DFT results

## Si0.5Ge0.5(100)-(2×1), with one H on each dimer atom, Si2H6 adsorbed, 1.22 nm² cell
rev-vdW-DF2//r²SCAN+rVV10 results
remark: not checked against measurements; one random arrangement of the alloy
molecular ΔE_ads (negative for binding): -0.35 eV

## gas-phase ion-pair formation e⁻ + InCl3(PMe3) → InCl2(PMe3)⁺ + Cl⁻ + e⁻
PBE0-D3(BJ)//ωB97X-D3(BJ) results
remark: not checked against measurements
E_th (thermochemical, 0 K): 6.76 eV

## amorphous silicon oxycarbide with 9% C and no H (modelled as Si42C10O64), reaction Si-C + HF → Si-F + H-C of one molecule with one Si-C bond, at one 1.98 Å bond picked for a low product, with the attacked Si bonded to 3 O and 1 C, and the leaving C to 4 Si at angles of 108°, 108° and 120° to the bond
PBE0-D3(BJ) on r²SCAN+rVV10 geometries results
remark: the glass is a bond-switching model
calculated zone-centre energy gap of the cell prior to the molecule's arrival: 6.71 eV
calculated supercell band gap at Γ with the unreacted molecule nearby: 6.81 eV
calculated electronic gap of the cell at k = 0 in the transition state (TS): 6.55 eV
calculated Γ–Γ gap of the periodic cell in the product configuration: 6.94 eV

## Hf(NMe2)4 adsorbed on Ge(100)-(2×1), with one OH and one H on each dimer, and every OH on the same side of the row, coverage 0.78 per nm², intact
r²SCAN+rVV10 results
remark: not checked against measurements; at best metastable, as a reacted form is lower in r2SCAN+rVV10
E_ad (negative values indicate attraction to the surface): -1.31 eV

## clean Ir(111) surface after uptake of 15.7 N atoms/nm², reaction 1/2 N2(g) → N(surface), 0.76 nm² cell
rev-vdW-DF2//r²SCAN+rVV10 results
remark: r2SCAN+rVV10 missed its lab check; a rebuilt layer, which a real surface needn't reach
average reaction energy from zero to this coverage: 0.70 eV
average reaction energy from 11.8 per nm² to this coverage: 1.22 eV

## amorphous phase of Al2SiO5, one Ar atom, at one cell's bottleneck, in a ring of 4 Al, 2 Si and 6 O atoms, centred 1.96 Å from the nearest atom of the undisturbed glass, closest contact Ar to O 2.55 Å, at the transition state
r²SCAN+rVV10 results
remark: a learned potential made the glass; bonds of the glass change
highest harmonic vibrational wavenumber of the guest in the rigid glass: 280 cm-1
harmonic vibrational frequency of the guest's 2nd highest mode with the glass atoms frozen: 210 cm-1

## Si substituting for Ti at the coincidence interface of C54 TiSi2(001) with Ta-terminated WC-type TaN(0001), substituting on the most compressed Ti site, one antisite atom per 1.38 nm², matched at 7:19 surface cells, rotated by 4.2°, TaN strained by -1.2% and -1.8%, with a the shortest axis and c the longest
r2SCAN meta-GGA results
remark: not checked against measurements; an idealized interface, with no sites tried inside the TaN; the host has moments that may be an artifact
solute segregation energy, referenced to a substitutional site in bulk TiSi2 (negative values favour segregation): -0.74 eV

## reaction SiH* → H* + Si* on Si-terminated HfSi(210) (axes b < c < a)
RPBE//rev-vdW-DF2 results
remark: not checked against measurements
reaction energy at infinite separation of the adsorbed species: -0.07 eV

## Si(100)-(2×1), with one F on each dimer atom, O atom (in C2H4O2; bonded to C, and to Si of the surface) of reacted acetic acid (inserted into a surface Si-Si bond), coverage 0.85 per nm²
HSE06 ΔSCF on r²SCAN+rVV10 geometries results
remark: not checked against measurements; other products may be lower
O 1s binding energy shift relative to O bonded to C in gas-phase AcOH: -0.15 eV

## a-SiO2, surface OH number density = 4.1 per nm², etch step (*O)3Si(OH) + HBr(g) → (*O)3SiBr + H2O(g) (HBr replacing OH), at a site where one Si atom starts bonded to O at 1.59, O at 1.61, O at 1.64, O at 1.65 Å, 1.45 nm² cell
r²SCAN+rVV10 results
remark: this method missed its lab check on barriers; a lower path may exist; one patch of a glass that a learned potential made; one site of one small amorphous model; the surface is metastable, as it has a lower form
barrier height measured from the adsorbed state: 1.42 eV
energy of the transition state relative to the isolated reactants: 0.92 eV
backward barrier from the adsorbed product state: 0.54 eV
overall activation barrier including product desorption (maximum energy increase from any state to a subsequent one): 1.42 eV

## InGaZnO4 (amorphous, quench rate = 270 K/ps), O atom (bonded to 1 In and 2 Ga; 2.45 Å from the defect) at an O vacancy holding two H (charge 0; as two H on metals; the missing O was bonded to 2 In and 2 Ga; nearest metals Ga at 1.8 Å, In at 2.1 Å, Ga at 2.4 Å, In at 2.5 Å and In at 3.6 Å)
LAK on r²SCAN geometries results
remark: such values missed their lab check; a learned potential made the glass
oxygen-17 quadrupolar coupling C_Q: 4.11 MHz

## cleavage of the Si–N bond by aqueous HF2⁻ in the Si(NH2)3-NHSi(CH3)3 cluster model of SiCN, 3 further explicit waters, etchant at 1 mol/L, associative path
PBE0-D3(BJ)/SMD//B3LYP-D4 results
remark: this method missed its lab check
ΔG(separated reactants → reactant complex) at 25 °C: 8.1 kJ/mol
Gibbs free energy of the first transition state (Si-F bond formation) relative to the separated reactants at 25 °C: 34.4 kJ/mol
free-energy difference at 25 °C (first intermediate, an adduct, minus separated reactants): -18.8 kJ/mol
Gibbs free energy of the second intermediate (adduct) relative to the separated reactants at 25 °C: 21.9 kJ/mol
Gibbs energy ΔG of transition state 3 (hydrogen transfer step) with respect to infinitely separated reactants at 25 °C: 22.6 kJ/mol
Gibbs energy ΔG at 25 °C of the third intermediate (an adduct) referenced to infinitely separated reactants: 3.5 kJ/mol

## gas-phase protolysis MoO2Cl2 + (CH3)3CNH2 → MoO2((CH3)3CNH)Cl + HCl
ωB97M-V//ωB97X-D3(BJ) results
remark: this method missed its lab check on transition metals' reaction enthalpies
enthalpy change of the reaction at 298 K: 13.4 kJ/mol
reaction free energy ΔG at 100 °C and 1 bar: 23.3 kJ/mol
reaction free energy ΔG at 200 °C and 1 bar: 26.4 kJ/mol
reaction free energy ΔG at 300 °C and 1 bar: 29.5 kJ/mol
reaction free energy ΔG at 400 °C and 1 bar: 32.5 kJ/mol

## C2H4 adsorbed on amorphous HfO2 with 6.7 OH per nm², coverage 0.84 per nm², intact
HSE06-D3//r²SCAN+rVV10 results
remark: not checked against measurements; one small patch, and a learned potential made the glass
E_ad (negative values indicate attraction to the surface): -0.56 eV

## gaseous Cu(acac)(NH3)⁺, doublet, cation of: (acetylacetonato)(ammine)copper
ωB97X-D3(BJ) results
minimum center–ligand bond length r(Cu–O): 1.803 Å
maximum Cu–O distance (central atom to ligand): 1.868 Å
R_Cu–N: 1.981 Å
smallest ∠(N–Cu–O): 98 deg
∠(N–Cu–O)_max: 162 deg
O-Cu-O bond angle: 99 deg

## reaction Ru(acac)3(g) + 6 Al(CH3CH(CH2)CH3)3(g) → RuAl6(s) + Hacac(g) + 2 CH3CHCHC(CH3)O(g) + 18 CH3C(CH2)CH3(g) + 11/2 H2(g) + 2 H2O(g), Hacac: acetylacetone (enol), acac: acetylacetonate
r²SCAN+rVV10//rev-vdW-DF2 results
remark: this method missed its lab check, putting depositions too far uphill
electronic energy of reaction: 10.91 eV
ΔG at 200 °C with each gas at 1 bar: -7.04 eV
ΔG at 300 °C with each gas at 1 bar: -10.33 eV
ΔG at 400 °C with each gas at 1 bar: -13.62 eV

## gas-phase reaction CH3CH(CH3)CH3 → CH3C(CH3)CH3 + H
a collision-limit estimate on ωB97M-V//PBE0-D3(BJ) with Lindemann falloff results
remark: not checked against measurements
log10 of the upper-bound rate coefficient in s⁻¹ (300 °C, 100 Pa N2 buffer gas): -18.8

## amorphous In-Ga-Zn oxide (In:Ga:Zn = 5:1:3), O atom (bonded to 3 In and 1 Zn; 2.66 Å from the defect) at interstitial H (charge -1; as H on metal; nearest metals Zn at 1.7 Å, In at 1.7 Å, Zn at 2.5 Å, In at 3.1 Å and In at 3.3 Å)
LAK on r²SCAN geometries results
remark: such values missed their lab check; a learned potential made the glass; usually not the lowest form at this charge
oxygen-17 quadrupolar coupling C_Q: -1.08 MHz

## F-covered monoclinic HfO2(-111), 18.3 F atoms/nm², top Hf atom (originally bonded to already come out onto the surface, 6.3 Å from its site, and has 6 F) carrying 4 NMe2 (the surface has 4 F fewer), in a rebuilt form of the surface, 1.31 nm² cell
r²SCAN+rVV10 results
remark: a state may be metastable; includes a rearrangement of the surface; the surface has many rebuilt forms, and lower ones may exist; the surface is metastable, as it has a lower form
Bader charge q of the hafnium atom: 2.43 e
sum of the Bader charges of the ligands: -2.18 e
outward displacement of the Hf atom: 0.20 Å
bond length from the Hf atom to its nearest bonded surface atom: 2.36 Å
number of surface atoms still bonded to the Hf atom: 1

## breaking of the Si-O bond in a cluster model of SiO2, Si(OH)F2-OSiH3, on reaction with F⁻ in the aqueous phase, 2 further explicit waters, etchant at 1 mol/L, associative path
r²SCAN-D4/SMD//B3LYP-D4 results
remark: this method missed its lab check
overall free-energy barrier ΔG‡ (25 °C, largest climb from the reactants or any earlier minimum): 61.6 kJ/mol
log₁₀(k_TST/s⁻¹) per bond (25 °C, [etchant] = 1 M): 2.0

## A-type lanthanum oxide, O vacancy (V_O), on the O site with 4 La neighbours at a mean 2.39 Å, net spin 0 μB at charge +2 and 1 μB at charge +1, in a metastable form at charge +1
HSE06 hybrid DFT results
configuration-coordinate difference ΔQ between the q = +2 and q = +1 equilibrium geometries: 3.74 amu^½ Å
maximum atomic displacement between charge states +2 and +1: 0.21 Å

## amorphous Al2O3 with 7.2 OH per nm², inhibitor layer of butylsilane (bound by SiH3(nBu) + H* → SiC4H11* + H2), 1.11 nm² cell
rev-vdW-DF2//r²SCAN+rVV10 results
remark: r2SCAN+rVV10 missed its lab check on layers' densities and losses; one patch of a glass that a learned potential made; sensitive to the site; the slab has a lower form
θ_sat, until sites run out or further molecules gain over 0.5 eV less than the first: 3.6 molecules per nm²

## zinc sulfide (ZnS) (space group P63mc), extrinsic-type stacking fault on the (0001) plane, repeated every 53 Å
HSE06 on r²SCAN geometries results
remark: a shift away from the gap comes only from the repetition
calculated bandgap narrowing: 0.018 eV
valence band edge shift with respect to the perfect crystal: -0.001 eV
conduction band offset relative to the perfect crystal (positive upward): -0.020 eV

## gas-phase dissociation Ir(thd)(CO)2⁺ → Ir(thd)(CO)⁺ + CO, thd: 2,2,6,6-tetramethyl-3,5-heptanedionato
ωB97M-V//ωB97X-D3(BJ) results
remark: not checked against measurements; far from the other functionals; includes a large, rough spin-orbit shift
dissociation energy (T = 0 K): 2.22 eV